Computed values

| crystal | symmetry | theory | computed band gap E_g [eV] |
|---|---|---|---|
| NaBaLaBr6 | P3 | r2SCAN meta-GGA | 3.6 |